## ScInN2 in P4/mmm
SevenNet-0 (machine-learned potential) results
isotropic shear modulus μ (Hill approximation): 91.72 GPa
Hill-averaged Young's modulus: 236.1 GPa
elastic constant C11: 314.3 GPa
elastic constant C12: 94.55 GPa
elastic constant C13: 136.7 GPa
elastic constant C33: 299.0 GPa

## ordered In0.375Ga0.375Al0.25P in #156
DFT (PBE) results
direction-averaged hole mass m_h (harmonic mean): 0.292 m₀